DFT results

| Compound | Case | Theory | Remark | Result |
|---|---|---|---|---|
| thermal ALD of Mo on Mo(110) using Mo(acac)3 and Al(CH3)3 | doses: 10 Pa for 2 s then 100 Pa for 10 s, with 5 s purges, acac: acetylacetonate | a mean-field microkinetic model on optB88-vdW//rev-vdW-DF2 (worse than guessing on published processes) | this model missed its lab check; the precursor already loosens a ligand as it lands; the model has no sink for the precursor's carbon, so any that stays limits growth; no growth of Mo, with solid C favoured; that may be false, as this functional puts deposition too far uphill | net Mo growth per cycle at 100 °C 0.00 atoms/nm² |
| thermal ALD of MoSi2 on Si-terminated hexagonal MoSi2(10-11) from MoF5, then SiH4 | doses: 10 Pa for 2 s then 100 Pa for 10 s, with 5 s purges | a mean-field microkinetic model on RPBE//rev-vdW-DF2 (worse than guessing on published processes) | this model missed its lab check; some by-products' volatility is assumed; saturation is unsure, as dense layers rebuild the surface; no growth of MoSi2; that may be false, as this functional puts deposition too far uphill; not yet steady | net Mo growth per cycle at 100 °C 0.00 atoms/nm²; net Si growth per cycle at 100 °C 0.00 atoms/nm² |